r²SCAN run on tetragonal B2 Fe5 Hf2 V1 (space group P4/mbm) finished: g(E_F) = 0.36 per eV per atom
r²SCAN run on SrTa2Nb2O6 (space group P4/mmm) finished: lightness (L*) = 70, a* value = -10, CIELAB b* = 4, chroma (C*_ab) = 10
r²SCAN run on orthorhombic Ge2 Mn1 Zr1 (space group Pbam) finished: elastic tensor component C44 = 78.9 GPa, elastic tensor component C55 = 94.4 GPa, elastic tensor component C66 = 81.1 GPa
r²SCAN run on tetragonal Fe5 Zn4 (space group I4/mmm) finished: mean atomic volume = 12.5 Å³ per atom